Computed values

| compound | symmetry | case | method | remark | result |
|---|---|---|---|---|---|
| Au | No. 225 | (111) surface plane, film thickness 14.1 Å | DFT-PBEsol | - | avg. NN distance r_NN 2.882 Å; film thickness (nucleus to nucleus) 11.81 Å; shortest interatomic distance d_min 2.880 Å |
| SrCaBr3Cl | No. 160 | - | rev-vdW-DF2 | doubtful: the cell and its end members may not have kept one structure | energy of mixing ΔE_mix (reference states: SrCaCl4 and SrCaBr4, both in space group R-3m) 14.33 meV per atom |